Calculated properties

At the r²SCAN+rVV10 level, LiTa3O8 in P21/c shows an average electron effective mass of 1.79 m_0.
According to TASK, K2PbSeTe in No. 11 (remark: doubtful) has an average electron effective mass of 0.51 m_0.